a-InGaZnO4 at a low density of 5.24 g/cm³, O atom (neighbours Ga at 1.95 Å (which has 5 O), In at 2.07 Å (5 O), In at 2.07 Å (6 O)), defect-free, quenched sample 6, 1 eV broadening, energy scale calibrated to ZnO's measured peak
functional: LAK with a full core hole on r²SCAN geometries
remark: such values missed their lab check; a learned potential made the glass
onset of the O K-edge absorption (where the cross-section reaches 0.25 Mb): 531.37 eV
centroid of the O K-edge absorption (over 528 to 548 eV): 538.41 eV
peak energy of the O K-edge absorption (1st of 2 peaks): 533.3 eV
peak energy of the O K-edge absorption (2nd of 2 peaks): 540.2 eV

amorphous In-Zn oxide (In:Zn = 1:1), O atom (neighbours Zn at 1.93 Å (which has 4 O), In at 2.06 Å (5 O), In at 2.19 Å (6 O), In at 2.52 Å (5 O)), defect-free, quenched sample 6, rearranged to a lower form, 1 eV broadening, energy scale calibrated to ZnO's measured peak
functional: r²SCAN with a full core hole
remark: such values missed their lab check; a learned potential made the glass
onset of the O K-edge absorption (where the cross-section reaches 0.25 Mb): 530.87 eV
centroid of the O K-edge absorption (over 528 to 548 eV): 538.31 eV
peak energy of the O K-edge absorption (1st of 3 peaks): 532.5 eV
peak energy of the O K-edge absorption (2nd of 3 peaks): 534.1 eV
peak energy of the O K-edge absorption (3rd of 3 peaks): 538.8 eV